1. otherwise chlorine-terminated Si(001) 2x1 surface, reaction SiHCl3(g) → SiHCl2* + Cl* (dissociative adsorption) at the two atoms of one dimer (bare Si and bare Si), 2.36 nm² cell: r2SCAN+rVV10 d(Si–Si) at the TS (bond formed) 2.91 Å, transition-state interatomic distance of the Cl–Si bond made in the reaction 2.25 Å, transition-state interatomic distance of the Si–Cl bond broken in the reaction 2.27 Å, lower bound on ν_imag at the transition state 81 cm^-1